First-principles data

[r2SCAN on HSE06 geometries] HfZrO4 (No. 7), Ga_Hf–Ta_Hf center, polar orthorhombic phase, Hf and Zr in alternate (001) planes, charge +1, spin 1/2, about C1 symmetry, nucleus: O with 2 Hf at 2.03 to 2.23 Å and 1 Zr at 2.15 Å, 2.61 Å from the atom with the most spin (remark: a lower, rearranged state exists): oxygen-17 quadrupole coupling constant (QCC) = 1.80 MHz, Voronoi spin population of the atom = 0.099 electrons
[DD-PBE0 on HSE06 geometries] alpha-Al2O3 (No. 167), Pt_Al, charge -1, spin 1, about C3 symmetry, nucleus: O with 4 Al at 1.81 to 2.01 Å, 4.23 Å from the atom with the most spin, mean of 3 alike (remark: the sign means little, as η is near 1): oxygen-17 quadrupole coupling constant (QCC) = 2.18 MHz
[r2SCAN on HSE06 geometries] alpha-quartz SiO2 (P3221), B on Si's site next to interstitial Na, charge +1, spin 1/2, about C1 symmetry, nucleus: O with 1 Si at 1.67 Å and 1 Na at 2.26 Å, with the most spin (remark: not fully relaxed): oxygen-17 quadrupole coupling constant (QCC) = -14.6 MHz, Voronoi spin population of the atom = 0.863 electrons
[r2SCAN on HSE06 geometries] cubic In2O3, Mg_In–N_O center, charge +1, spin 1/2, on the In site with 6 O at a mean 2.19 Å, about C1 symmetry, nucleus: O with 4 In at 2.14 to 2.24 Å, 2.72 Å from the atom with the most spin: oxygen-17 quadrupole coupling constant (QCC) = 1.70 MHz, Voronoi spin population of the atom = 0.038 electrons